| formula | space group | case | theory | result | experimental value |
|---|---|---|---|---|---|
| titanium nitride (TiN) | - | (001)-oriented surface, 12.6-Å-thick slab | AM05 | calculated electronic band gap 0.00 eV | bulk TiN (rock-salt (B1), Fm-3m): band gap = 0 eV (a metal, no gap) |
| KAu4Sn2 | I4/mcm | - | PBE+D3(BJ) | D(E) averaged from about 0.4 eV below to about 0.4 eV above E$_F$ 0.350 states/eV per atom | - |
| GeSi$_2$N$_4$ | Pm | neutral N vacancy (site 2 of 8), calculated in a cell of 28 atoms | PBEsol | total magnetization of the cell 0.998 Bohr magnetons; largest single-site spin moment (m$_{max}$) 0.375 Bohr magnetons | - |
| Ni$_2$KSe$_2$ | I4/mmm | - | r²SCAN | D(E) averaged from about 0.2 eV below to about 0.2 eV above E$_F$ 1.113 states/eV per atom | - |
| RuTiTaHfO$_8$ | P$\bar{1}$ | - | r²SCAN | average volume per atom 11.4 Å³ per atom | - |
| ruthenium (Ru) | - | thin (111)-oriented layer, ca. 13 Å thick | PBEsol | work function φ 5.14 eV | - |
| ZnCu$_5$S$_4$Te$_2$ | P3m1 | P incorporated on the S sublattice (site 3 of 4), 8.33% P-doped | PBE+D3(BJ) | D(E) averaged from about 0.4 eV below to about 0.4 eV above E$_F$ 0.415 states/eV per atom | - |
| Sb4SSeTe4 | C2/m, No. 12 | free-standing 2D crystal, 1 layer | r2SCAN+D3(BJ) | ionization energy 5.02 eV | - |